Calculated properties

wolframite-type TaScO4
functional: DFT-LDA
calculated band gap: 4.17 eV

Li2Rb2SeS in P21/m, No. 11, 4 + 4 superlattice
functional: DFT (PBEsol)
formation energy: -1.21 eV per atom

MoTe2, sheet, two layers, parallel, Te over Te
functional: HSE06@PBE
electron affinity: 3.46 eV

In2PSb in P-4m2, No. 115
functional: DFT (PBEsol)
formation energy: -0.09 eV per atom

PtK2SeS in Pmmm, No. 47, 1 + 1 superlattice
functional: DFT (PBE)
calculated band gap: 0.86 eV

GeSb2S4, 2D form, two layers, parallel, S over Sb
functional: DFT-LDA
remark: doubtful
work function: 5.02 eV

B4AsPSb2 in R3m, 1 + 1 superlattice
functional: PET-OMAD-S (machine-learned potential)
formation energy: 0.17 eV per atom

CoPd2Ni2 intermetallic in R3m, No. 160
functional: EAM (force field)
shear modulus (Hill average): 53.03 GPa
Young's modulus (Hill average): 143.0 GPa
elastic constant C11: 246.2 GPa
elastic constant C12: 121.4 GPa
elastic constant C13: 104.2 GPa
elastic constant C33: 260.9 GPa

WSSe, 2D form, two layers, parallel, Se over a hollow
functional: PBE+D3(BJ)
remark: doubtful
electron affinity: 4.57 eV

AlGaScInO6 in R3, No. 146, 1 + 1 superlattice
functional: DFT (PBEsol)
volume: 10.7 Å³ per atom

Pb4S2SeTe in Pm, No. 6
functional: DFT (PBEsol)
remark: doubtful: the cells may differ in a second way, such as a distortion that only some of them made, so their differences needn't come from the stated change
electron effective mass: 0.32 electron masses

SrPt2 intermetallic in Fd-3m, No. 227
functional: DFT (PBE)
volume: 20.4 Å³ per atom

Pb2SiGeC4 in P3m1, No. 156, 1 + 1 superlattice
functional: PBE+D3(BJ)
hole mass (harmonic mean over directions): 0.146 m_e

PtTiSiGe in P21, No. 4, 2 + 2 superlattice
functional: optB88-vdW
formation energy: -0.48 eV per atom

GaInSeS in Pm, No. 6, 1 + 1 superlattice
functional: DFT (PBE)
electron effective mass: 0.31 electron masses

InGa2AlAs2P2 in Pm, 3 + 3 superlattice
functional: HSE06@PBE
calculated band gap: 1.25 eV